r2SCAN+rVV10 run on monolayer Ga2Se3 in the α-In2Se3 structure, under +2% biaxial strain, relaxed from a polar initial structure, fourfold-coordinated metal at the bottom and sixfold-coordinated metal on top (remark: not checked against measurements; another form is lower than the polar one) finished: min. Ga-Se bond length (Ga CN 4) = 2.33 angstrom, longest Ga-Se distance for 4-coordinate Ga = 2.48 angstrom, min. Ga-Se bond length (Ga CN 6) = 2.53 angstrom, longest Ga-Se distance for 6-coordinate Ga = 2.73 angstrom